1. ordered In0.5Ga0.5N in R3m: HSE06 formation energy from the elements -0.15 eV per atom
2. orthorhombic PdS2 in Pbca: rev-vdW-DF2 net magnetic moment μ 0.00 μB per atom
3. RbSi11P3 in P2/m: r2SCAN+rVV10 net magnetic moment μ 0.00 μB per atom
4. Si1 Te3 Y1 in R-3: a fit to the RPA's screening (on r2SCAN's bands) inverse screening length 1.17 Å⁻¹